First-principles data

Compound	Symmetry	Theory	Magnetic moment [μB per atom]
Li2ZnTiO4	Pmn21	r2SCANh	0.0